{"compound": "tantalum tungsten titanium carbide Ta₅WTiC₇", "space_group": "R3m, #160", "method": "r2SCAN+D3(BJ)-ATM", "electronic DOS in a window of about ±0.4 eV centered on the Fermi energy [states/eV per atom]": 0.315}
{"compound": "In3AlN3P", "space_group": "P3m1", "system": "(11-20) surface, 5.3 Å film", "method": "r²SCAN", "mean distance to the closest neighbouring atom [Å]": 2.059, "vertical distance between the film's topmost and bottommost nuclei [Å]": 4.779, "minimum interatomic distance [Å]": 1.791}
{"compound": "Zr₆RuTeSe", "space_group": "P6̄, #174", "method": "r²SCAN", "incompressibility [GPa]": 123}
{"compound": "hexagonal ditungsten trinitride", "system": "ultrathin sheet, 3 ML", "method": "rVV10", "electronic DOS in a window of about ±0.2 eV centered on the Fermi energy [states/eV per atom]": 0.403}
{"compound": "hafnium zirconium molybdenum nitride HfZrMoN₃", "space_group": "P6₃mc, #186", "system": "tin substitutional on molybdenum, 1 in every 8 substituted", "method": "r²SCAN", "electronic DOS in a window of about ±0.4 eV centered on the Fermi energy [states/eV per atom]": 0.446}
{"compound": "CaBiSbO₆", "space_group": "P312, #149", "method": "LDA", "remark": "doubtful", "hole effective mass mh* harmonically averaged over directions [m₀]": 3.111}
{"compound": "MgGaAlSe2Te2", "space_group": "C2", "method": "GGA-PBEsol", "hole effective mass mh* harmonically averaged over directions [m₀]": 0.324, "isotropic shear modulus μ (Hill approximation) [GPa]": 17.16, "E_VRH [GPa]": 43.85, "polycrystalline Poisson's ratio ν (Hill average)": 0.278, "longitudinal sound speed in the polycrystalline material [km s⁻¹]": 3.525, "polycrystalline transverse sound velocity [km s⁻¹]": 1.956}
{"compound": "Pd3In", "space_group": "Pm-3m", "system": "(311) surface, 6.0 Å film", "method": "vdW-DF-C09", "work function [eV]": 4.53}
{"compound": "In₅NP₄", "space_group": "Cm, #8", "method": "optPBE-vdW", "calculated gap between the highest occupied and lowest unoccupied levels [eV]": 0.000}
{"compound": "intermetallic NbMnRuIr", "space_group": "F4̄3m, #216", "system": "neutral iridium-on-ruthenium antisite defect, 32 atoms/cell", "method": "r²SCAN", "mean outward displacement of first-shell atoms from the defect site [Å]": 0.012, "greatest distance moved by any host atom [Å]": 0.018}
{"compound": "K₂WO₃S", "space_group": "P1̄, #2", "system": "phosphorus substitutional on sulfur, 1 in every 4 substituted", "method": "HSE", "lattice parameter a [Å]": 13.06, "cell length b [Å]": 6.267, "c [Å]": 7.840, "average nearest-neighbor distance at the doped site [Å]": 2.346, "volume change per atom [%]": 0.952}
{"compound": "intermetallic Ti₂Ru₅Al₃", "space_group": "P2/m, #10", "system": "(110) facet, 5.5 Å slab", "method": "HSE", "work function [eV]": 3.72}